{"compound": "Ca₃VO₄", "space_group": "#139", "method": "r2SCAN+U", "compression modulus [GPa]": 130}
{"compound": "Rh₂Zn", "space_group": "#166", "method": "rev-vdW-DF2", "mean atomic volume [Å³/atom]": 13.8}
{"compound": "Tl2In4Ga4Te19", "space_group": "P-4", "method": "hybrid DFT (HSE06)", "calculated energy band gap [eV]": 1.54}
{"compound": "Si₂O(BO₃)₂", "space_group": "#8", "method": "hybrid DFT (HSE06)", "mean atomic volume [Å³/atom]": 17.0}
{"compound": "Ti₄V₃SbO₁₈", "space_group": "#1", "method": "DFT (r2SCAN)", "compression modulus [GPa]": 147}
{"compound": "ZnSi3ON4", "space_group": "C2/m", "method": "DFT (r2SCAN)", "volumetric mass density [g/cm3]": 3.65, "signed distance to the hull of all other phases (positive above) [meV atom⁻¹]": 86, "crystal binding energy relative to isolated atoms [eV per atom]": 5.52}
{"compound": "Na₂LiTaNb₂O₆", "space_group": "#194", "method": "DFT (r2SCAN)", "G [GPa]": 113, "elastic modulus [GPa]": 277}
{"compound": "Cs3KRe2N6", "space_group": "Cmc21", "method": "DD-r2SCANH with spin-orbit coupling", "bandgap difference (lowest direct − fundamental, DD-r2SCANH) [eV]": 0.05}
{"compound": "CsLiBe₂I₃Cl₃", "space_group": "#1", "method": "r2SCAN+rVV10", "volumetric mass density [g/cm3]": 3.55, "signed distance to the hull of all other phases (positive above) [meV atom⁻¹]": 33, "crystal binding energy relative to isolated atoms [eV per atom]": 3.33}
{"compound": "TiO₂", "space_group": "#12", "method": "DFT-PBEsol", "compression modulus [GPa]": 81, "experiment": "TiO2 (rutile, P42/mnm): bulk modulus 209 GPa (from high-pressure experiments)"}
{"compound": "RaSrGe", "space_group": "Pnma", "method": "DFT (r2SCAN)", "net spin moment [μB per atom]": 0.00}
{"compound": "ordered Hf₀.₂₅Zr₀.₇₅O₂", "space_group": "#121", "method": "DFT (r2SCAN)", "net spin moment [μB per atom]": 0.00}
{"compound": "NbMnB₄", "space_group": "#191", "method": "DFT (r2SCAN)", "maximum local magnetic moment [Bohr magnetons]": 2.86, "volume magnetization μ0M [T]": 0.63, "magnitude of the spin polarisation of the Fermi-level density of states [%]": 3, "energy of the lowest non-ferromagnetic order relative to the ferromagnetic state [meV per magnetic atom]": 9}
{"compound": "YTa₃O₆", "space_group": "#182", "method": "DFT (r2SCAN)", "compression modulus [GPa]": 179}
{"compound": "NiHfGe2O7", "space_group": "P1", "method": "DFT (r2SCAN)", "maximum local magnetic moment [Bohr magnetons]": 1.67, "volume magnetization μ0M [T]": 0.00, "energy of the lowest non-ferromagnetic order relative to the ferromagnetic state [meV per magnetic atom]": -1}
{"compound": "BaSrPtZn", "space_group": "#160", "method": "rev-vdW-DF2", "heat of formation [eV per atom]": -0.60}